{"compound": "aluminum nitride (AlN)", "space_group": "P63mc", "system": "brittle cleavage along a (10-10) sheet of Ge solutes occupying Al lattice sites, wurtzite structure, 1.62 Ge per nm² or 1 per 4 primitive cells of the plane, neutral cell, cut between atomic planes 1.79 Å apart, with Al and N outermost on both sides", "method": "r²SCAN+rVV10 on r²SCAN geometries", "remark": "not checked against measurements", "change in unrelaxed cleavage energy per Ge atom with respect to the pristine crystal [eV]": -2.79, "ideal cleavage strength (rigid separation, estimated at the opening where the r2SCAN stress peaks) [GPa]": 39.9, "relative change in peak traction compared with the pure crystal, estimated at the r2SCAN peak opening [%]": -12.1}